{"formula": "TaPt2", "sg": "I4/mmm, No. 139", "xc": "r²SCAN-L", "density of states N(E) averaged over approximately E_F ± 0.2 eV [states/eV per atom]": 0.407, "average Fermi velocity [10⁵ m/s]": 5.199}
{"formula": "Hf3VP4", "sg": "P3m1", "xc": "TM", "density of states N(E) averaged over approximately E_F ± 0.2 eV [states/eV per atom]": 0.478, "spin polarisation in the vicinity of the Fermi level [%]": 41.64, "maximum spin magnetic moment on a single atom [μ_B]": 0.779}
{"formula": "MoV2TaC4", "sg": "R3m, No. 160", "xc": "HISS", "density of states N(E) averaged over approximately E_F ± 0.2 eV [states/eV per atom]": 0.270}
{"formula": "Mg2PdIn", "sg": "P4/mmm, No. 123", "xc": "r²SCAN+rVV10", "density of states N(E) averaged over approximately E_F ± 0.2 eV [states/eV per atom]": 0.298, "average Fermi velocity [10⁵ m/s]": 10.62}
{"formula": "La2IrNi", "sg": "R3m", "xc": "rVV10", "density of states N(E) averaged over approximately E_F ± 0.2 eV [states/eV per atom]": 1.050}
{"formula": "BaRh2O6", "sg": "P-31m, No. 162", "xc": "DFT (r2SCAN)", "remark": "doubtful: the average over energy may be far from the value at the Fermi level itself, and can even change the other way", "density of states N(E) averaged over approximately E_F ± 0.2 eV [states/eV per atom]": 0.515}
{"formula": "Ti3Nb2Au", "sg": "P4/mmm", "xc": "DFT (PBEsol)", "remark": "doubtful: the average over energy may be far from the value at the Fermi level itself, and can even change the other way", "density of states N(E) averaged over approximately E_F ± 0.2 eV [states/eV per atom]": 1.342}
{"formula": "NbMoSe3Te", "sg": "P3m1, No. 156", "xc": "rVV10", "density of states N(E) averaged over approximately E_F ± 0.2 eV [states/eV per atom]": 0.562, "VRH shear modulus G [GPa]": 24.11, "Young's modulus E in the Hill approximation [GPa]": 61.62, "C11 [GPa]": 133.8, "C12 [GPa]": 39.31, "C13 [GPa]": 15.22}
{"formula": "ZnSi", "sg": "R-3m", "xc": "r²SCAN+D3(BJ)-ATM", "density of states N(E) averaged over approximately E_F ± 0.2 eV [states/eV per atom]": 0.348}
{"formula": "ordered AlP0.8Sb0.2", "sg": "R3m, No. 160", "xc": "DFT (PBEsol)", "density of states N(E) averaged over approximately E_F ± 0.2 eV [states/eV per atom]": 0.060, "VRH shear modulus G [GPa]": 37.58, "Young's modulus E in the Hill approximation [GPa]": 96.84, "C11 [GPa]": 129.6, "C12 [GPa]": 51.34, "C13 [GPa]": 43.45}
{"formula": "Ru3Ga", "sg": "I4/mmm", "case": "on the lattice of Mn3Ga", "xc": "TASK", "density of states N(E) averaged over approximately E_F ± 0.2 eV [states/eV per atom]": 1.296, "average Fermi velocity [10⁵ m/s]": 3.257}
{"formula": "WSi", "sg": "P4/nmm, No. 129", "case": "+2% uniaxial strain along [100]", "xc": "r²SCAN+SOC", "density of states N(E) averaged over approximately E_F ± 0.2 eV [states/eV per atom]": 0.228, "average Fermi velocity [10⁵ m/s]": 4.426, "E(ε) − E(0) [meV atom⁻¹]": 4.906, "uniaxial stress (+ tensile, − compressive) [GPa]": 5.695}